{"compound": "layered hexagonal (held flat) AlN with Lu on 33.3% of the cation sites", "system": "clamped to the wurtzite phase's (0001) plane at -1% biaxial strain, one quasi-random Al32Lu16N48 cell", "method": "DFT (r2SCAN)", "remark": "not checked against measurements", "ΔE relative to the wurtzite film [meV per formula unit]": 389.5}
{"compound": "RuAl", "space_group": "Pm-3m, No. 221", "system": "in uniaxial strain normal to (110), lateral lattice held", "method": "DFT (r2SCAN)", "remark": "run without spin, though a magnetic state lies lower at the highest stress; past the first instability in r2SCAN", "smallest aluminum–aluminum separation at maximum stress between atoms that were neighbours at zero strain [Å]": 2.98, "max. Al-Al interatomic distance at max. stress (zero-strain neighbor list) [Å]": 3.36}
{"compound": "rutile polymorph of TiO2", "system": "(111) film at +2% biaxial strain, space group C2", "method": "r2SCAN+rVV10", "remark": "not checked against measurements; functionals give different space groups", "average distance from Ti to its bonded neighbors [Å]": 1.959, "shortest Ti bond length [Å]": 1.875, "effective co-ordination number of titanium": 5.8, "max. Ti displacement from ideal site [Å]": 0.13, "max. O displacement from ideal site [Å]": 0.02}
{"compound": "As-doped SnO2 (P42/mnm, 6.25% of Sn sites substituted, 1.7×10²¹ cm⁻³)", "system": "periodic array of neutral dopants, at the undoped r2SCAN lattice, no spin-orbit coupling", "method": "DFT (r2SCAN)", "remark": "not checked against measurements; the mass is rough, as the band is strongly mixed", "band velocity at the Fermi surface normalized to the undoped band's (corrected for the dopant array's band folding)": 0.96}